First-principles data

m-zirconium dioxide, gallium on the zirconium site paired with aluminum on the zirconium site, charge 0, atom: Ga with 5 O at 1.87 to 2.31 Å, part of the defect; r2SCAN meta-GGA; Bader charge of Ga (ground state): 1.97 e
α-gallium nitride, lithium interstitial paired with phosphorus on the nitrogen site, in the q = +1 charge state; r2SCAN meta-GGA; Bader charge of Ga (mean over 2 atoms 1.9 Å from the defect's centre): 1.40 e; Bader charge of N (mean over 2 atoms 2.4 Å from the defect's centre): -1.65 e; Bader charge of Ga (one atom 2.6 Å from the defect's centre): 1.59 e; Bader charge of N (mean over 2 atoms 2.7 Å from the defect's centre): -1.61 e; Bader charge of Ga (one atom 2.9 Å from the defect's centre): 1.58 e; Bader charge of Ga (one atom 3.0 Å from the defect's centre): 1.45 e
TiN(111) slab capped by a complete layer of NH in place of the next N plane, Ga atom (in C2H6Ga; bonded to 2 C, and to 2 N of the surface) of the adsorbed product of the step N-H* + GaMe3 → N-GaMe2* + CH4, coverage 1.08 × 10¹⁴ cm⁻²; r2SCAN on r2SCAN+rVV10 geometries (remark: an idealized termination; the product may have lower forms); Bader charge of Ga (ground state): 1.42 e
Ga substituting for Ni in amorphous Ni55W45, average over sites; r2SCAN meta-GGA (remark: a learned potential made the glass); Bader charge of Ga: 0.03 e; Bader volume of Ga: 12.1 Å³; magnetic moment of Ga: 0 μB; distance from Ga to its nearest atom: 2.34 Å
one Ga atom on free-standing monolayer InSe with one Se vacancy in the upper face, where it lands from above; r2SCAN+rVV10; Bader charge of Ga: 0.46 e; Hirshfeld moment of Ga: 0.07 μB; net spin moment: 1 μB; shortest Ga-Se distance: 2.77 Å; shortest Ga-In distance: 3.18 Å
hexagonal osmium (P63/mmc, no. 194), substitutional gallium; r2SCAN meta-GGA; Bader charge of Ga: 0.66 e; magnetic moment of Ga: 0 μB; relaxation volume: 0.6 Å³; shortest Ga-Os distance: 2.70 Å
(-111)-oriented monoclinic HfO2 after surface hydroxylation (2.3 × 10¹⁴ terminal and 2.3 × 10¹⁴ bridging OH groups/cm²), Ga atom (in C2H6GaO; bonded to O and C, and to 2 O of the surface) of the adsorbed product of the step O-GaEt2* + H2O → O-GaEt(OH)* + C2H6 (earlier: GaEt3 binds at O-H and loses Et as C2H6), coverage 0.76 × 10¹⁴ cm⁻²; r2SCAN on r2SCAN+rVV10 geometries (remark: the product may have lower forms); Bader charge of Ga (ground state): 1.66 e; Bader charge of Ga (with the core hole, counting its charge): 2.01 e; adsorbate's gain of Bader electrons with the core hole (which overstates the charge transfer): 0.31
Nb4N3 (I4/mmm), interstitial Ga; r2SCAN meta-GGA; Bader charge of Ga: -0.85 e; magnetic moment of Ga: 0 μB; relaxation volume: 14.0 Å³; shortest Ga-Nb distance: 2.37 Å